fluorinated bixbyite In2O3(111), with 3.4 F per nm², reaction In(NMe2)2* + F* + HNMe2(g) → In(NMe2)3* + HF(g) at a top In atom (originally bonded to 3 O and 3 F), 1.78 nm² cell; r2SCAN+rVV10 (remark: not checked against measurements; a state may be metastable); reaction energy of the ligand's uptake 1.44 eV
cubic Cu (Fm$\bar{3}$m, cubic), substitutional Ru-Cl pair (both on Cu sites), supercell of 108 sites, pair distance 3.86 Å, ideal sites 3.57 Å apart, 4 shared host neighbours; DFT-r2SCAN (remark: this method missed its lab check on indium's pairs in Cu and Ag; the interaction reaches far, so further shells and periodic images may matter; may not be converged with the k-mesh); binding energy (positive if they attract) -0.028 eV
Mo adatom at a close-packed step on Mo(110) with Co at alternate step-edge sites; transition-state theory on PBEsol (remark: the same calculation in r2SCAN+rVV10 missed its lab check on barriers; the added element's arrangement is assumed; the prefactor is assumed, and may be tenfold off); rate per path of descending the step by exchange (25 °C) 6.9e+06 s⁻¹; rate per path of descending the step by exchange (100 °C) 8.8e+07 s⁻¹; rate per path of descending the step by exchange (250 °C) 1.6e+09 s⁻¹; rate per path of descending the step by exchange (400 °C) 7.9e+09 s⁻¹
InGaZnO$_{4}$ in the amorphous state, O atom (bonded to 2 In, 1 Ga and 1 Zn; 2.75 Å from the defect) at an O vacancy holding two H (charge +2; as one H on metal and a hydroxyl; the missing O was bonded to 3 In; nearest metals In at 2.0 Å, In at 2.1 Å, In at 2.3 Å, Zn at 3.1 Å and In at 3.2 Å); DFT-r2SCAN (remark: not checked against measurements; a learned potential made the glass; without the cell's charged background, about 0.2 eV higher per unit of positive charge; with the core hole its sign may differ); initial-state O 1s binding-energy shift (relative to its element's mean in the defect-free film) 0.35 eV; initial-state O 1s binding-energy shift (relative to the same atom without the defect) 0.00 eV
monoclinic Ga$_{2}$O$_{3}$, O-site N next to a Ga vacancy (N$_\text{O}$–V$_\text{Ga}$), spin-1/2 center with net charge -1 and roughly C1 symmetry, on the gallium site surrounded by 4 O at 1.84 Å on average and the oxygen site surrounded by 3 Ga at 1.87 Å on average; DD-PBE0 on HSE06 geometries (remark: this charge is never the stable one); net spin on all the Ga atoms 0.02 electrons; net spin on all the N atoms 0.67 electrons; net spin on all the O atoms 0.31 electrons
an isolated pair of neutral Ir and Bi atoms, lowest electronic state found, spin-unrestricted; scalar-relativistic r2SCAN; net number of unpaired spins (1.8 Å apart) 0.00; net number of unpaired spins (2 Å apart) 0.00; net number of unpaired spins (2.2 Å apart) 0.00; net number of unpaired spins (2.4 Å apart) 2
single Mo adatom on free-standing pristine monolayer 1H-MoS$_{2}$ under 2% biaxial tensile strain; RPBE on r2SCAN+rVV10 geometries (remark: not checked against measurements; assumes that the spin changes freely); barrier to pass through the sheet from its deepest site 2.27 eV
F-covered α-cristobalite SiO$_{2}$(101), 4.9 F per nm², ligand transfer F* + SiCl4 → Cl* + SiFCl3, which hands Cl to a top Si atom (originally bonded to 3 O and 1 F), periodic surface cell, 1.63 nm² in area; transition-state theory on RPBE//r2SCAN+rVV10 (remark: r2SCAN+rVV10 missed its lab check on barriers); log10 of the rate of crossing the barrier in s⁻¹ (from the gas at 1 Torr, per free site, 150 °C) -30.3; log10 of the rate of crossing the barrier in s⁻¹ (from the gas at 1 Torr, per free site, 250 °C) -24.3; log10 of the rate of crossing the barrier in s⁻¹ (from the gas at 1 Torr, per free site, 350 °C) -20.2
one W atom on free-standing graphene with a Stone-Wales defect, where it lands, in a periodic sheet of 72 atoms; r2SCAN+rVV10; work function (on the atom's side) 4.17 eV
O$_{2}$ as a molecular interstitial in an amorphous oxide with cation composition In:Ga = 2:1, site-averaged next to voids, Fermi level at E$_{c}$, reference state: gaseous O$_{2}$; DFT-HSE06 (remark: a learned potential made the glass; not checked against measurements, and a related check on crystals missed; without dispersion); formation energy (charge 0) 1.59 eV; formation energy (charge -1) 0.72 eV; formation energy (charge -2) 0.34 eV
reaction CrO$_{2}$Br$_{2}$(g) → CrOBr$_{2}$(g) + O(g); PBE0-D3(BJ)//ωB97X-D3(BJ) (remark: not checked against measurements; the double hybrid and the other functionals disagree); bond dissociation energy at 0 K 3.60 eV
C_Ni in δ-Ni$_{2}$Si(100) (Ni-terminated, 3.8 Å below the surface), shortest axis b, longest axis c, carbon relaxes out of the lattice site; rev-vdW-DF2; height of C above the clean surface's top atoms -1.70 Å; displacement of C from the lattice site 2.09 Å; distance from C to the nearest Ni 1.91 Å; distance from C to the nearest Si 2.05 Å; Bader charge of C -1.00 e; largest displacement of a host atom 0.77 Å